(101) surface of α-cristobalite SiO<sub>2</sub> with 4.9 Q³ silanols/nm², band of the bend of OH bonded to Si (the highest in wavenumber of 3 such; one mode per cell) at the reacting site before the step O-Ru(C5H5)(CO)2* + H2O → O-Ru(OH)(CO)2* + CpH (earlier: RuCpEt(CO)2 binds at O-H and loses Et as C2H6), in-plane cell area of 1.6 nm² by rev-vdW-DF2 (remark: such values missed their lab check in r2SCAN+rVV10) -> harmonic normal-mode frequency 1085 cm-1
unpassivated Ge(100) reconstructed into asymmetric dimers with p(2×2) periodicity, band of the C-H stretch of CH3 bonded to N (the 2nd highest in wavenumber of 3 such; 2 modes per cell) at the reacting site after the step Hf(NMe2)4 → Hf(NMe2)3* + NMe2*, in-plane cell area of 1.3 nm² by DFT (PBEsol) (remark: another conformer than in r2SCAN+rVV10; the product may have lower forms) -> harmonic band position averaged over modes with intensities as weights 2798 cm-1
pristine Mo(110) slab, band of the skeletal bend at CH bonded to two C and two Mo (mixed with the skeletal bend at CH bonded to two C and Mo; the lower in wavenumber of 2 such; one mode per cell) at the reacting site after the step C5H5* → C5H4* + H* (earlier: Cp is adsorbed alone), in-plane cell area of 1.1 nm² by r2SCAN+rVV10 (remark: such values missed their lab check in r2SCAN+rVV10; the product may have lower forms) -> harmonic normal-mode frequency 583 cm-1, harmonic freq. (deuterated, H → D) 526 cm-1
Si(100)-(2×1), with one H on each dimer atom, band of the rock of CH3 bonded to C (mixed with the C-C stretch of CH3 bonded to C; the 3rd highest in wavenumber of 5 such; 5 modes per cell) at the reacting site after the step Si-H* + Mo(NtBu)2(NMe2)2 → Si-Mo(NtBu)2(NMe2)* + HNMe2, 1.2 nm² cell by r2SCAN+rVV10 (remark: the product may have lower forms) -> harmonic band position averaged over modes with intensities as weights 933 cm-1, harmonic freq. (deuterated, H → D) 734 cm-1